Calculated properties

formula, symmetry, functional, remark, result
TbMg (100)/InF3 (10-14), -, r2SCAN+rVV10, this method failed a lab check: work of separation, W_sep 4.79 J/m^2
CoAl (100)/MgF2 (110), -, r2SCAN+rVV10, -, minimum atom–atom distance between film and substrate 1.91 Å; interface dipole (ID) 0.213 eV
Fm-3m SrF2(110) on P3221 SiO2(01-11), -, r2SCAN+rVV10 with HSE06 band edges, -, E_v(film) - E_v(substrate) 0.839 eV; E_c(film) - E_c(substrate) 2.05 eV
TbMg (110)/rhombohedral Ga2O3 (01-12), -, r2SCAN+rVV10 with HSE06 band edges, this method failed a lab check: a barrier's change between two metals on one substrate; 4f levels left out, barrier height Φ_Bn 0.223 eV; barrier height Φ_Bp 4.41 eV
Mo(110) on BeO(10−10) (wurtzite structure), -, r2SCAN+rVV10 with HSE06 band edges, -, barrier height Φ_Bn 5.09 eV
Pt3Ni/a-ZrO2, -, r2SCAN, a learned potential made the glass; this method failed a lab check: effective work function on HfO₂, metal gate effective work function 4.97 eV
Pt3Ge (101)/NaBiO3 (0001), -, r2SCAN+rVV10, this method failed a lab check: work of separation, W_sep 1.65 J/m^2
Fm-3m NaI(100) on P3121 Te(10-10), -, r2SCAN+rVV10 with HSE06 band edges, -, E_v(film) - E_v(substrate) -1.48 eV; E_c(film) - E_c(substrate) 2.57 eV
F-43m BeTe(100) on F-43m ZnTe(110), -, r2SCAN+rVV10, -, W_sep 0.300 J/m^2; minimum atom–atom distance between film and substrate 2.37 Å; interface dipole (ID) 1.02 eV
Cu (111)/Re (0001), -, r2SCAN+rVV10, -, W_sep 3.93 J/m^2; minimum atom–atom distance between film and substrate 2.51 Å; contact potential difference V_CPD -0.00898 eV
tetragonal Sr2Cd2SbAsF2, "P4mm, no. 99", r2SCAN+rVV10, -, bulk elastic modulus 53 GPa
I4/mmm TiAl3(112) on F-43m ZnS(110), -, r2SCAN+rVV10 with HSE06 band edges, this method failed a lab check: a barrier's change between two metals on one substrate, barrier height Φ_Bn 1.13 eV; barrier height Φ_Bp 2.27 eV